DFT results

- one HF molecule on free-standing graphene with a divacancy whose 4 rim atoms are replaced by O, at the physisorption minimum: r2SCAN+rVV10 maximum displacement d_max of any atom in the sheet 0.03 Å, net spin magnetisation 0.00 μB